Simulation summary

Ge2 Sb1 Sc1 Se5 (P3m1, trigonal); LDA; calculated band gap Eg: 0.43 eV
HfZrO4 (I-4m2); HSE06@PBE; calculated band gap Eg: 6.04 eV
bixbyite Y2O3, at 8 GPa; PBE; calculated band gap Eg: 4.45 eV; vs measured: Y2O3 (Ia-3) at ambient pressure: band gap = 5.6 eV (approximate)
Cl3 K2 Na1 (P-3m1, trigonal), +2.4% biaxial strain in the (0001) plane; GW (G0W0 from PBE); calculated band gap Eg: 7.72 eV